{"formula": "gas-phase DEA pathway of PtO(OH) with PtO⁻ as the ionic fragment and OH as the neutral fragment", "xc": "PBE0-D3(BJ)//ωB97X-D3(BJ)", "remark": "not checked against measurements", "0 K thermochemical threshold energy [eV]": 1.27}
{"formula": "the gas-phase dissociative electron attachment e⁻ + GeH2Et → GeH2 + C2H5⁻", "xc": "PBE0-D3(BJ)//ωB97X-D3(BJ)", "remark": "not checked against measurements", "0 K thermochemical threshold energy [eV]": 2.44}
{"formula": "formation of the SiCl⁺/SiCl₃⁻ ion pair in electron collisions with free Si(SiCl₃)Cl molecules", "xc": "r²SCAN-D4//ωB97X-D3(BJ)", "remark": "not checked against measurements", "0 K thermochemical threshold energy [eV]": 7.14}
{"formula": "ionizing collision of an electron with a free C₅F₁₂ molecule producing CF₃CFCF₂CF₂CF₃ + F⁺ + 2e", "case": "parent molecule: perfluoropentane", "xc": "ωB97M-V//ωB97X-D3(BJ)", "0 K thermochemical threshold energy [eV]": 22.34}